Hg5S3Se2 (space group Cm) was studied in SevenNet-0 (machine-learned potential), where its lowest ω_opt(Γ) (< 0 if imaginary) equals 19.67 cm^-1.